r²SCAN gives cubic scandium zinc oxide Sc3ZnO in No. 221 a bulk elastic modulus of 109 GPa.
r²SCAN predicts that tetragonal silver manganese tin telluride Ag2MnSnTe4 in No. 121 has a bulk elastic modulus of 41 GPa.
r²SCAN predicts that trigonal VTaGeC in No. 164 has a bulk elastic modulus of 205 GPa.
r²SCAN+rVV10 gives tetragonal intermetallic Nb5Pd2 in No. 139 a bulk elastic modulus of 192 GPa.
r²SCAN+rVV10 predicts that tetragonal In2AgAsSe2 in No. 119 has a bulk elastic modulus of 55 GPa.
r²SCAN+rVV10 gives Th2Ga in I4/mcm a bulk elastic modulus of 75 GPa.
r²SCAN predicts that tetragonal intermetallic ScZrSn in No. 129 has a bulk elastic modulus of 84 GPa.
r²SCAN gives tetragonal intermetallic PmNiGa3 in No. 107 a bulk elastic modulus of 98 GPa.